Computed values

Formula  System  Theory  Remark  Quadrupole coupling C_Q of ⁶⁷Zn [MHz]
InGaZnO4 (amorphous)  Zn atom (bonded to 5 O; to 4 O without the defect; 3.82 Å from the defect) at interstitial H (charge -1; as H on metal; nearest metals Zn at 1.8 Å, In at 1.8 Å, In at 2.6 Å, In at 3.2 Å and Ga at 3.3 Å)  LAK on r²SCAN geometries  such values missed their lab check; a learned potential made the glass; usually not the lowest form at this charge; includes a lasting rearrangement of the glass  -23.2